DFT results

crystal; space group; theory; result
InCu₂Y₂; No. 71; PET-OMat-S (machine-learned potential); formation energy -0.38 eV per atom
CoCaGeSi₂; No. 107; GGA-PBEsol; "c33 189.7 GPa; c44 48.24 GPa; ν_VRH 0.316; polycrystalline longitudinal sound velocity 5.924 km s⁻¹; transverse acoustic velocity vT in polycrystalline form 3.074 km s⁻¹; Debye characteristic temperature from elastic data 406.0 K"